First-principles data

Compound  Case  Method  Remark  ΔE_B(C 1s) relative to C coordinated by 2 H and one C in C₂H₄ gas [eV]
amorphous SiO₂ with 4.1 OH groups/nm²  C atom (in C2H4; bonded to 2 H and C, and to Si of the surface) of reacted C2H4 (inserted into a surface Si-O bond), coverage 0.69 per nm²  HSE06 ΔSCF on r2SCAN+rVV10 geometries  not checked against measurements; one small patch, and a learned potential made the glass; the surface is metastable, as it has a lower form; other products may be lower  -0.37